Calculated properties

At the DFT-LDA level, YScV2O8 (space group I-4) shows an ε∞ (isotropic average) of 5.671, an orientationally averaged refractive index in the long-wavelength limit of 2.381 and an optical birefringence (extraordinary minus ordinary) of -0.131.